| Crystal | Symmetry | Functional | Result | lab value |
|---|---|---|---|---|
| UPt2Si2 | P4/nmm | r2SCAN meta-GGA | crystallographic density Dx 12.97 g/cc; formation energy ΔEcp relative to the most competing phases -102 meV per atom; cohesive energy 6.21 eV/atom; N(EF) 0.48 per eV per atom | - |
| SiO2 | P2/c | r²SCAN+rVV10 | crystallographic density Dx 2.30 g/cc; formation energy ΔEcp relative to the most competing phases 26 meV per atom; cohesive energy 6.53 eV/atom | SiO2 (phase not stated): density 2.65 g/cm³ (crystalline), cohesive energy 6.24 eV per atom (atomization enthalpy at 298 K, from measured heats, thermochemical cycle) |
| CsRbY2Ti3O10 | P-1 | r2SCAN meta-GGA | crystallographic density Dx 4.94 g/cc; formation energy ΔEcp relative to the most competing phases 22 meV per atom; cohesive energy 6.34 eV/atom | - |
| HfZr2Al12C12 | P-3m1 | r2SCAN meta-GGA | crystallographic density Dx 4.33 g/cc; formation energy ΔEcp relative to the most competing phases 14 meV per atom; cohesive energy 6.04 eV/atom; N(EF) 0.11 per eV per atom | - |
| ZrAlSi | Cmcm | r2SCAN meta-GGA | crystallographic density Dx 4.62 g/cc; formation energy ΔEcp relative to the most competing phases 107 meV per atom; cohesive energy 5.21 eV/atom; N(EF) 0.42 per eV per atom | - |
| AgBi2O6 | C2/m | r2SCAN meta-GGA | crystallographic density Dx 8.15 g/cc; formation energy ΔEcp relative to the most competing phases 157 meV per atom; cohesive energy 3.33 eV/atom | - |
| MnAg3Au2 | C2/m | r2SCAN meta-GGA | crystallographic density Dx 12.50 g/cc; formation energy ΔEcp relative to the most competing phases 47 meV per atom; cohesive energy 3.21 eV/atom; N(EF) 0.29 per eV per atom | - |
| Rh2FeGa | Fm-3m | r2SCAN meta-GGA | crystallographic density Dx 10.25 g/cc; formation energy ΔEcp relative to the most competing phases -26 meV per atom; cohesive energy 5.14 eV/atom; N(EF) 0.98 per eV per atom | - |
| LuScPd2 | Fm-3m | r2SCAN meta-GGA | crystallographic density Dx 9.49 g/cc; formation energy ΔEcp relative to the most competing phases 13 meV per atom; cohesive energy 5.05 eV/atom; N(EF) 0.57 per eV per atom | - |
| NiTiTe2 | P3m1 | r2SCAN meta-GGA | crystallographic density Dx 6.08 g/cc; cohesive energy 4.21 eV/atom | - |
| Sr4YBi2AlO12 | P2_1/c | r²SCAN+rVV10 | crystallographic density Dx 6.57 g/cc; formation energy ΔEcp relative to the most competing phases 27 meV per atom; cohesive energy 5.38 eV/atom | - |
| AlTe | C2/m | r²SCAN+rVV10 | crystallographic density Dx 4.06 g/cc; formation energy ΔEcp relative to the most competing phases 3 meV per atom; cohesive energy 3.55 eV/atom | - |
| Ba7CuIr8F48 | P1 | r2SCAN meta-GGA | crystallographic density Dx 6.30 g/cc; formation energy ΔEcp relative to the most competing phases 21 meV per atom; cohesive energy 4.41 eV/atom | - |
| CeMn26Co27 | Pm-3m | r2SCAN meta-GGA | crystallographic density Dx 8.26 g/cc; formation energy ΔEcp relative to the most competing phases 72 meV per atom; cohesive energy 4.11 eV/atom; N(EF) 0.70 per eV per atom | - |
| GdPS4 | I41/acd | r2SCAN meta-GGA | crystallographic density Dx 3.75 g/cc; formation energy ΔEcp relative to the most competing phases -108 meV per atom; cohesive energy 4.42 eV/atom | - |
| LuPt3Be2 | P6/mmm | r2SCAN meta-GGA | crystallographic density Dx 14.74 g/cc; formation energy ΔEcp relative to the most competing phases -24 meV per atom; cohesive energy 5.84 eV/atom; N(EF) 0.22 per eV per atom | - |
| Hf2ZrAlN | Cmcm | r2SCAN meta-GGA | crystallographic density Dx 9.63 g/cc; formation energy ΔEcp relative to the most competing phases 1 meV per atom; cohesive energy 6.46 eV/atom; N(EF) 0.47 per eV per atom | - |
| GeNb6O16 | P-1 | r2SCAN meta-GGA | crystallographic density Dx 5.19 g/cc; formation energy ΔEcp relative to the most competing phases 9 meV per atom; cohesive energy 6.57 eV/atom | - |
| Rb2Ti3InBi4 | R-3m | r²SCAN+rVV10 | crystallographic density Dx 6.90 g/cc; formation energy ΔEcp relative to the most competing phases -6 meV per atom; cohesive energy 3.31 eV/atom; N(EF) 0.36 per eV per atom | - |
| Ge2TeI2 | R-3m | rev-vdW-DF2 | crystallographic density Dx 5.43 g/cc; formation energy ΔEcp relative to the most competing phases 23 meV per atom | - |
| LiCuP2N4 | I-4 | r2SCAN meta-GGA | crystallographic density Dx 4.16 g/cc; formation energy ΔEcp relative to the most competing phases 11 meV per atom; cohesive energy 4.54 eV/atom | - |
| Th6N5F | C2/m | DFT (PBEsol) | crystallographic density Dx 12.27 g/cc; formation energy ΔEcp relative to the most competing phases 50 meV per atom; N(EF) 0.42 per eV per atom | - |
| Cu3Ta6WO19 | P63/m | r2SCAN meta-GGA | crystallographic density Dx 8.66 g/cc; formation energy ΔEcp relative to the most competing phases 67 meV per atom; cohesive energy 6.73 eV/atom | - |
| Li3Ni3TaO7 | R3 | r²SCAN+U+rVV10 | crystallographic density Dx 6.43 g/cc; formation energy ΔEcp relative to the most competing phases 27 meV per atom | - |